Calculated properties

Compound & System & Method & Remark & s-orbital spin population in the atom's PAW sphere [electrons] & p-electron spin moment of the atom within its PAW sphere [electrons] & net spin of d character in the atom's projector augmented-wave sphere [electrons] \\
\hline
amorphous oxide with a metal composition of In:Ga:Zn = 1:2:1 & Ga atom (neighbours O at 1.80, 1.85 and 1.89 Å; nearest metal Ga at 2.83 Å; 1.79 Å from the defect) with the most spin in its sphere at an O vacancy (charge +1; the missing O was bonded to 3 Ga; nearest metals Ga at 1.8 Å, Ga at 1.8 Å, Ga at 2.4 Å, Ga at 3.3 Å and Zn at 3.4 Å) & r²SCAN & a learned potential made the glass; this form is never the stable one in HSE06 & 0.062 & 0.085 & 0.012 \\
amorphous InGaZnO4 of low density (5.53 g/cm³) & In atom (neighbours O at 2.07, 2.13, 2.14, 2.24 and 2.27 Å; nearest metal Ga at 3.02 Å; 7.21 Å from the defect) at an O vacancy holding one H (charge 0; as H on metal; the missing O was bonded to 1 In and 2 Ga; nearest metals Ga at 1.7 Å, In at 2.3 Å, Ga at 2.5 Å, Ga at 3.5 Å and Zn at 3.6 Å) & HSE06 on r2SCAN geometries & a learned potential made the glass; it may ionize in a larger cell; this form is never the stable one in HSE06 & 0.004 & 0.001 & 0.000 \\
amorphous oxide with a metal composition of In:Ga:Zn = 1:3:6 & Ga atom (neighbours O at 1.83, 1.90 and 1.90 Å; nearest metal Zn at 2.93 Å; 1.81 Å from the defect) with the most spin in its sphere at an O vacancy (charge +1; the missing O was bonded to 2 Ga and 1 Zn; nearest metals Ga at 1.8 Å, Zn at 2.2 Å, Ga at 2.3 Å, Zn at 3.1 Å and Ga at 3.1 Å) & LAK on r2SCAN geometries & a learned potential made the glass; it may ionize in a larger cell; this form is never the stable one in HSE06 & 0.139 & 0.103 & 0.000 \\
amorphous gallium zinc oxide with an atomic Ga:Zn ratio of 5:1 & Ga atom (neighbours O at 1.87, 1.89, 1.92, 1.95 and 1.97 Å; nearest metal Ga at 2.82 Å; 4.1 Å from the defect) at an O vacancy (charge +1; the missing O was bonded to 3 Ga; nearest metals Ga at 2.0 Å, Ga at 2.4 Å, Ga at 2.5 Å, Ga at 3.1 Å and Zn at 3.5 Å) & LAK on r2SCAN geometries & a learned potential made the glass; this form is never the stable one in HSE06 & 0.002 & 0.000 & 0.001 \\